Computed values

Formula, Symmetry, Theory, Result
Rh2Zr2O7, "Fd-3m, #227", r2SCAN meta-GGA, ΔE_hull 79 meV per atom; cohesive energy per atom 6.20 eV/atom; crystallographic density Dx 6.91 g/cc
Sn3Se2I2, "C2/m, #12", r²SCAN+rVV10, ΔE_hull 44 meV per atom; cohesive energy per atom 3.13 eV/atom; crystallographic density Dx 5.33 g/cc; formation energy with SOC -0.439 eV/atom